Computed values

According to PBEsol, TaCoRh intermetallic (No. 12) ((001)-plane biaxial strain: -1.5%) (remark: without LO-TO splitting) has a highest Γ-point phonon frequency of 253 cm⁻¹.
At the PET-MAD-S 1.6 (machine-learned potential) level, YPdAu4 intermetallic (No. 160) shows a K_0 of 132 GPa.
At the PBEsol level, LaScO2S (P4mm) (remark: without LO-TO splitting) shows a highest Γ-point phonon frequency of 491 cm⁻¹.
According to r2SCAN, MnFe2Co3 intermetallic (No. 123) ((110)-plane biaxial strain: +2.4%) (remark: without LO-TO splitting) has a highest Γ-point phonon frequency of 306 cm⁻¹.